* Sc(CH3)Cl2 on the Al/Sc-terminated (111) surface of Al3Sc: rev-vdW-DF2 d(Sc_ads–Al_surf), shortest 2.82 Å, d_min(Sc_ads-Sc_surf) 3.55 Å, d(C_ads–Sc_surf), shortest 2.55 Å, d(Cl_ads–Sc_surf), shortest 2.60 Å, adsorbate Sc–C bond length 2.27 Å, adsorbate C–H bond length 1.11 Å